When Sr<sub>9</sub>Te<sub>2</sub>Se (C2/m) is calculated with MACE-MPA-0 (machine-learned potential), the Hill shear modulus is 8.78 GPa, the VRH-averaged elastic modulus E is 22.30 GPa, the Poisson's ratio (Hill) is 0.270, the longitudinal sound velocity v<sub>l</sub> (polycrystalline) is 2.915 km/s, the transverse wave speed c<sub>T</sub> in a polycrystalline solid is 1.637 km/s and the Debye temperature (elastic) is 149.8 K.
We ran PET-OMAD-S (machine-learned potential) on BaPd<sub>2</sub>Al<sub>3</sub> (P6/mmm) and found that its Hill shear modulus is 41.01 GPa, its VRH-averaged elastic modulus E is 106.1 GPa, its elastic tensor component C<sub>11</sub> is 128.3 GPa, its elastic tensor component C<sub>12</sub> is 41.83 GPa, its elastic tensor component C<sub>13</sub> is 73.08 GPa and its elastic tensor component C<sub>33</sub> is 154.2 GPa.
We ran PET-OMAD-S (machine-learned potential) on HfWSi (Pnma) and found that its Hill shear modulus is 118.2 GPa, its VRH-averaged elastic modulus E is 294.3 GPa, its Poisson's ratio (Hill) is 0.245, its longitudinal sound velocity v<sub>l</sub> (polycrystalline) is 5.130 km/s, its transverse wave speed c<sub>T</sub> in a polycrystalline solid is 2.979 km/s and its Debye temperature (elastic) is 388.7 K.
When YNiCuZn (R3m) is calculated with PET-OMat-S (machine-learned potential), the Hill shear modulus is 32.23 GPa, the VRH-averaged elastic modulus E is 85.25 GPa, the elastic tensor component C<sub>11</sub> is 154.2 GPa, the elastic tensor component C<sub>12</sub> is 74.18 GPa, the elastic tensor component C<sub>13</sub> is 48.63 GPa and the elastic tensor component C<sub>33</sub> is 97.83 GPa.